{"formula": "amorphous SiO2 surface bearing 4.1 OH groups per nm²", "case": "bis(ethylcyclopentadienyl)ruthenium adsorbed on a full inhibitor layer of CF3COOH (bound by CF3COOH + OH* → C2O2F3* + H2O; 3.4 per nm²), 1.45 nm² cell", "xc": "rev-vdW-DF2//r2SCAN+rVV10", "remark": "not checked against measurements; crowded by its periodic images; one patch of a glass that a learned potential made; the slab has a lower form", "non-dissociative adsorption energy (negative if bound) [eV]": -0.62}
{"formula": "gaseous YCl2(SMe2)", "case": "name: dichloro(dimethyl sulfide)yttrium", "xc": "ωB97M-V//ωB97X-D3(BJ)", "remark": "not checked against measurements; a ground state's spin is unsure", "adiabatic EA with the anion optimized to a complex of weakly interacting fragments [eV]": 0.98}
{"formula": "hexagonal La2O3", "sg": "P-3m1", "case": "vacancy of O, on the O site with 6 La neighbours at a mean 2.73 Å, net spin 0 μB at charge +2 and 1 μB at charge +1, in a metastable form at charge +2", "xc": "DD-r2SCAN", "remark": "the host also self-traps holes; such values missed their lab check", "Eem^vert (h⁺ capture, initial q = +1) [eV]": 2.59, "vertical optical ionization energy, hole to the valence band, initial charge state +2 [eV]": 4.53}
{"formula": "monoclinic HfO2", "sg": "No. 14", "case": "defect pair of a vacant O site and a Sn substitutional on Hf (VO–SnHf), in its lowest form at each charge", "xc": "HSE", "remark": "not checked against measurements", "formation energy relative to the unstrained crystal at -1.5% hydrostatic volume strain, defect charge 0 [meV]": -27, "formation energy relative to the unstrained crystal at +1.5% hydrostatic volume strain, defect charge 0 [meV]": -20, "strain-induced shift in formation energy under +2% in-plane biaxial strain on (001), charge state q = 0 [meV]": -102, "strain-induced shift in formation energy for charge state q = 0, uniaxial stress along [100], ε = -1% [meV]": -37, "strain-induced shift in formation energy for charge state q = 0, uniaxial stress along [100], ε = +1% [meV]": 28}